Computed values

Task: estimate the DFT-LDA result for IrAl3 [P63/mmc, no. 194].
Answer: density of states within about 0.4 eV of the Fermi level 0.228 states/eV per atom

Task: estimate the MVS result for a neutral Ge-on-Pd antisite in Sr2Pd3Ge [R-3m] (24-atom cell).
Answer: density of states within about 0.4 eV of the Fermi level 0.394 states/eV per atom

Task: estimate the HSE result for neutral antisite Pt on the Sb sublattice in SrPt5Sb [P-1, no. 2] (supercell size: 42 atoms).
Answer: density of states within about 0.4 eV of the Fermi level 0.557 states/eV per atom

Task: estimate the DFT-LDA result for neutral antisite Ti on the Zr sublattice (4-fold site) in Zr2TiN2 [C2/m, no. 12] (supercell size: 30 atoms).
Answer: density of states within about 0.4 eV of the Fermi level 0.476 states/eV per atom

Q: What does optB86b-vdW give for substitutional Cr on the Fe site (site 4 of 4) in Fe4PtPd2Ni3 [P4mm, no. 99] (25% Cr doping)?
A: The density of states within about 0.4 eV of the Fermi level is 1.104 states/eV per atom, the spin polarisation near the Fermi level is -28.24 %, the net spin moment of the cell is 10.21 μB and the largest spin moment on one atom is 2.813 μB.

Q: What does r²SCAN give for YMnPt6 [P4/mmm]?
A: The density of states within about 0.4 eV of the Fermi level is 0.694 states/eV per atom, the spin polarisation near the Fermi level is 6.25 % and the largest spin moment on one atom is 4.214 μB.

Task: estimate the r²SCAN result for a neutral missing Sr atom in Sr2Au6Zn3 [R-3c, no. 167] (supercell size: 44 atoms).
Answer: density of states within about 0.4 eV of the Fermi level 0.329 states/eV per atom

Q: What does r²SCAN give for substitutional Br on the S site in FeRh2S4 [I41/amd, no. 141] (substituted fraction x = 1/16) (remark: doubtful)?
A: The density of states within about 0.4 eV of the Fermi level is 0.485 states/eV per atom, the spin polarisation near the Fermi level is -12.57 %, the net spin moment of the cell is 4.643 μB and the largest spin moment on one atom is 2.458 μB.

Task: estimate the HISS+SOC result for Hf4NbMoC6 [Amm2].
Answer: density of states within about 0.4 eV of the Fermi level 0.348 states/eV per atom

Q: What does GGA-PBEsol give for substitutional S on the C site in Mo2PtC [P-3m1, no. 164] (substituted fraction x = 1/9)?
A: The density of states within about 0.4 eV of the Fermi level is 0.741 states/eV per atom.

Task: estimate the vdW-DF result for ZrRuGe [Pnma, no. 62] (remark: doubtful: the average over energy may be far from the value at the Fermi level itself, and can even change the other way).
Answer: density of states within about 0.4 eV of the Fermi level 0.515 states/eV per atom

Q: What does r²SCAN give for neutral antisite N on the P sublattice in Ga4AlN4P [Imm2, no. 44] (supercell size: 50 atoms)?
A: The density of states within about 0.4 eV of the Fermi level is 0.023 states/eV per atom.

Q: What does HISS give for N substituting for C (next to 3 V and 3 Zr) in Zr3V2C5 [C2/m] (1 in 15) (remark: doubtful: the cell isn't fully relaxed)?
A: The density of states within about 0.4 eV of the Fermi level is 0.193 states/eV per atom.

Q: What does SCAN+rVV10 give for Zr3Ti2C4N [Imm2, no. 44]?
A: The density of states within about 0.4 eV of the Fermi level is 0.178 states/eV per atom.

Q: What does GGA-PBEsol give for niobium indium carbide MAX phase?
A: The density of states within about 0.4 eV of the Fermi level is 0.435 states/eV per atom.

Task: estimate the r2SCAN+rVV10 result for Hf6PtBi [Pm-3, no. 200].
Answer: density of states within about 0.4 eV of the Fermi level 0.769 states/eV per atom

Q: What does rVV10 give for kagome metal potassium vanadium antimonide?
A: The density of states within about 0.4 eV of the Fermi level is 0.622 states/eV per atom.

Task: estimate the r²SCAN result for La8CoCu2 [C2/m, no. 12].
Answer: density of states within about 0.4 eV of the Fermi level 1.097 states/eV per atom

Q: What does rev-vdW-DF2 give for substitutional In on the Mo site (site 2 of 2) in TaMo3Se6Te2 [P-6m2, no. 187] (11.1% In doping)?
A: The density of states within about 0.4 eV of the Fermi level is 0.438 states/eV per atom.

Task: estimate the r2SCAN+SOC result for Hf2PtAl2 [P4/mbm, no. 127].
Answer: density of states within about 0.4 eV of the Fermi level 0.351 states/eV per atom

Task: estimate the rev-vdW-DF2 result for neutral antisite Cu on the Hf sublattice (14-fold site) in Hf4CuZn3 [P4/mmm, no. 123] (supercell size: 32 atoms).
Answer: density of states within about 0.4 eV of the Fermi level 0.703 states/eV per atom

Q: What does GGA-PBEsol give for Ni3Au4 [I4/mmm]?
A: The density of states within about 0.4 eV of the Fermi level is 1.160 states/eV per atom, the spin polarisation near the Fermi level is -26.59 % and the largest spin moment on one atom is 0.504 μB.

Task: estimate the DFT-LDA result for CaMoO3 [Pnma, no. 62].
Answer: density of states within about 0.4 eV of the Fermi level 0.510 states/eV per atom

Q: What does r²SCAN give for LaScTiIr2 [I-4m2, no. 119]?
A: The density of states within about 0.4 eV of the Fermi level is 0.869 states/eV per atom.

Task: estimate the HSE result for a neutral missing Ga atom (4-fold site) in Ba2Ga3Al4Ge [P-4m2, no. 115] (supercell size: 40 atoms).
Answer: density of states within about 0.4 eV of the Fermi level 0.240 states/eV per atom

Task: estimate the r2SCAN+D3(BJ) result for neutral antisite Zn on the Nb sublattice in TiNbPdZn [P4mm, no. 99] (supercell size: 32 atoms).
Answer: density of states within about 0.4 eV of the Fermi level 0.695 states/eV per atom

Task: estimate the BEEF-vdW result for GaAl3N2As2 [P3m1].
Answer: density of states within about 0.4 eV of the Fermi level 0.115 states/eV per atom

Q: What does WC give for a neutral missing C atom (site 1 of 2) in V4C3 [Cmmm, no. 65] (supercell size: 28 atoms)?
A: The density of states within about 0.4 eV of the Fermi level is 0.662 states/eV per atom.

Q: What does r2SCAN+rVV10+SOC give for Pt2Te3 [R-3c, no. 167]?
A: The density of states within about 0.4 eV of the Fermi level is 0.484 states/eV per atom.

Q: What does HSE12 give for substitutional In on the Ti site in AgMnTiS4 [Imma, no. 74] (substituted fraction x = 1/4)?
A: The density of states within about 0.4 eV of the Fermi level is 0.168 states/eV per atom, the spin polarisation near the Fermi level is -37.26 %, the net spin moment of the cell is 0.950 μB and the largest spin moment on one atom is 4.042 μB.

Q: What does r²SCAN give for BaLaCo2O5 [P4/mmm]?
A: The density of states within about 0.4 eV of the Fermi level is 0.532 states/eV per atom, the spin polarisation near the Fermi level is -71.28 % and the largest spin moment on one atom is 2.405 μB.

Q: What does r²SCAN give for CrCo5 [P1, no. 1] (remark: doubtful)?
A: The density of states within about 0.4 eV of the Fermi level is 0.926 states/eV per atom, the spin polarisation near the Fermi level is -40.95 % and the largest spin moment on one atom is 2.375 μB.